DFT results

tetragonal TiHf₂Mg₂(110) surface [I4/mmm, tetragonal], 4.2 Å film
functional: HSE06
remark: doubtful: it includes the strain energy of another functional's geometry
specific surface energy: 1.41 J m-2

triclinic SiO₂ [P1, triclinic]
functional: r2SCAN
photon energy at which the absorption coefficient reaches 10 μm⁻¹: 8.584 eV
reflectance (589 nm): 3.035 %
refractive index at 589 nm: 1.422
optical constant k at λ = 589 nm: 0.000
refractive index at 193 nm: 1.528
optical constant k at λ = 193 nm: 0.000
experimental value: SiO2 (amorphous): refractive index = 1.46 (glass)